| Crystal | Space group | Theory | Remark | Energy of formation [eV per atom] |
|---|---|---|---|---|
| Nb₃TaC₃ | No. 63 | PBEsol | - | -0.60 |
| Sr3CaAu6Ag2 | F222 | PET-OMat-S (machine-learned potential) | - | -0.64 |
| Au6GeBi2 | P-3m1 | HSE06 | doubtful: it includes the strain energy of another functional's geometry | 0.07 |
| ordered Ba₀.₅Sr₀.₂₅Ca₀.₂₅S | No. 10 | PET-MAD-S 1.6 (machine-learned potential) | - | -2.46 |
| HfPtGa₆ | No. 166 | r²SCAN | - | -0.34 |
| ordered Zr₀.₅Ti₀.₅NbN₂ | No. 156 | PET-OMat-S (machine-learned potential) | - | -1.38 |
| VWAsP | No. 31 | HSE06 | doubtful: it includes the strain energy of another functional's geometry | -0.51 |
| CoNi2Au3Sn6 | C2/m | SevenNet-0 (machine-learned potential) | - | -0.22 |
| RhPdZnGa | No. 216 | r²SCAN | - | -0.63 |
| FeTlO3 | R-3 | r²SCAN | not the ground state | -1.13 |
| YPd₂Sb | No. 194 | r2SCAN+SOC | doubtful: it includes the strain energy of another functional's geometry | -0.95 |
| Zr₃ZnIn₂ | No. 123 | OFR2 | doubtful: it includes the strain energy of another functional's geometry | -0.36 |